Simulation summary

Formula, Symmetry, System, Method, Remark, Result
SrLaAg2Ge2, P-3m1, -, hybrid DFT (HSE06), -, density of states within about 0.2 eV of the Fermi level 0.462 states/eV per atom
RuRh8, I4/mmm, "(100) surface, 8.0 Å film", DFT (r2SCAN), -, density of states within about 0.2 eV of the Fermi level 1.332 states/eV per atom
TaNi2Al5, I4/mmm, "(100) slab, 7.9-Å-thick slab", DFT-PBEsol, -, work function 4.46 eV
Sc2GaAl3N6, P3m1, "neutral Sc vacancy (site 1 of 2), 48-atom cell, from the pure elements", r2SCAN-L, doubtful: it includes the strain energy of another functional's geometry, defect formation energy 8.47 eV
CdHg3Se4, I-42m, -, Stillinger-Weber (force field), -, volume 28.0 Å³/atom
NaZrS2, R-3m, "(11-20) slab, 3.6-Å-thick slab", DFT (r2SCAN), -, work function 3.35 eV
ScPtGa, Pnma, -, HISS+SOC, -, density of states within about 0.4 eV of the Fermi level 0.315 states/eV per atom
TiNbW2Al12, Pmmm, "neutral Nb-on-W antisite defect (Nb(W)), vs. pure elements, 32 atoms/cell", mBEEF, doubtful: it includes the strain energy of another functional's geometry, defect formation energy -1.36 eV
Au, Im-3m, -, mBEEF, -, density of states within about 0.4 eV of the Fermi level 0.276 states/eV per atom
LiNbIrAl, F-43m, "(110) slab, 10.8-Å-thick slab", r2SCAN+SOC, -, calculated band gap 0.00 eV
VBr2I, Cmcm, -, HISS, -, largest spin moment on one atom 1.952 μB
Pd14SnSb, P4/mmm, "neutral Pd vacancy (site 3 of 5), 32-atom cell, from the pure elements", DFT (r2SCAN), -, defect formation energy 0.47 eV